Calculated properties

## Ca2ZnAuN (P4/mmm)
DFT (PBEsol) results
lowest ω_opt(Γ) (< 0 if imaginary): 42.47 cm^-1

## Co1 S1 Sb1 (Pca2_1, No. 29)
r²SCAN+rVV10 results
E_form: -0.43 eV/atom

## ordered Mg0.5Hg0.5GeAs2 (I-4, No. 82), uniaxial strain ε = -1.2% along [001]
r²SCANh results
theoretical minimum direct band gap: 0.788 eV
strain-induced change in total energy: 0.541 meV/atom
tension-positive uniaxial stress: -0.576 GPa

## Ba2 O6 Ta1 Ti1 (Fm-3m, No. 225)
DFT (PBEsol) results
lowest ω_opt(Γ) (< 0 if imaginary): 122.8 cm^-1

## As1 N2 P1 Ta4 (P-6m2, No. 187)
hybrid DFT (HSE06) results
theoretical bandgap: 0.00 eV

## As2 Ba1 Ni1 V1 (I-4m2, No. 119), at the lattice parameters of BaVNiP2
PBEsol+SOC results
total magnetic moment per atom: 0.20 μ_B/atom

## Cu1 Nb1 Ni2 (P4/mmm, No. 123)
DFT (r2SCAN) results
remark: without LO-TO splitting
highest optical phonon frequency at Γ: 237 cm^-1

## B2 N1 P1 (P-4m2, No. 115)
DFT (PBEsol) results
volume: 8.5 Å³ per atom

## ordered Mg0.25Cd0.75S (P-43m, No. 215)
LAK results
volume: 25.5 Å³ per atom

## S2 Se4 Ti1 Zr2 (C2/m, No. 12)
rVV10 results
E_form: -1.35 eV/atom

## MgLaAuZn (Imm2)
DFT (r2SCAN) results
unit cell dimension a: 5.022 Å
lattice constant b: 5.037 Å
lattice constant c: 7.106 Å
density ρ: 7.863 g/cm3
nearest-neighbor distance averaged over all atoms: 3.074 Å
mean interatomic distance between gold and its 8 nearest neighbouring atoms: 3.079 Å

## Ba1 Cr1 O6 Sr1 Ta1 (F-43m, No. 216), under 4 GPa pressure
AM05 results
remark: not the ground state
maximum spin magnetic moment on a single atom: 2.557 μ_B

## As3 Ga2 In4 N3 (Pmm2, No. 25)
PET-OMAD-S (machine-learned potential) results
E_form: -0.01 eV/atom

## H6 Pd1 Pt1 (R-3, No. 148), -0.8% biaxial strain parallel to (10-10)
DFT-LDA results
DOS near EF (about ±0.2 eV): 0.134 states/eV per atom
strain-induced change in total energy: 0.092 meV/atom
average of the two in-plane principal stresses (tension taken as positive): -0.439 GPa

## C3 Ge1 Si3 Sn1 (R3m, No. 160)
hybrid DFT (HSE06) results
remark: without LO-TO splitting
highest optical phonon frequency at Γ: 835 cm^-1

## Ag3 Au1 La2 Si4 (C222, No. 21), under 3 GPa pressure
DFT (r2SCAN) results
remark: without LO-TO splitting
highest optical phonon frequency at Γ: 445 cm^-1

## Au1 Cu1 Ga1 La1 (R3m, No. 160), at the lattice parameters of LaNiCuGa
DFT (r2SCAN) results
DOS near EF (about ±0.2 eV): 0.645 states/eV per atom
avg. Fermi velocity vF: 4.236 10⁵ m/s
direction-averaged Drude plasma frequency: 4.752 eV
Drude plasma frequency for light polarized in the basal plane: 5.449 eV
c-axis unscreened plasma energy: 2.892 eV
directionally averaged resistivity–mean free path product: 12.33 10⁻¹⁶ Ω m²

## Ag1 Nb1 Ru1 (P6_3/mmc, No. 194)
hybrid DFT (HSE06) results
E_form: 0.44 eV/atom

## ordered Mg0.25Cd0.5Hg0.25Se (I-42m, No. 121), -2.4% biaxial strain parallel to (001)
hybrid DFT (HSE06) results
theoretical minimum direct band gap: 1.540 eV
strain-induced change in total energy: 4.905 meV/atom
average of the two in-plane principal stresses (tension taken as positive): -1.172 GPa

## Ca1 F6 W1 (P312, No. 149)
SCAN+rVV10 results
E_form: -3.02 eV/atom

## Mn2GaGe (I4mm)
r²SCAN+rVV10 results
DOS near EF (about ±0.2 eV): 0.513 states/eV per atom
avg. Fermi velocity vF: 5.319 10⁵ m/s
spin polarization near EF: -6.22 %
maximum spin magnetic moment on a single atom: 3.533 μ_B

## Mo1 S8 Te3 (R-3m, No. 166)
rVV10 results
E_form: -0.17 eV/atom

## Bi2 K2 Pb1 Sn1 (P3m1, No. 156)
TASK results
electron effective mass m*: 0.20 mₑ

## N1 Sn1 V3 (Pm-3m, No. 221)
DFT-LDA results
DOS near EF (about ±0.2 eV): 1.102 states/eV per atom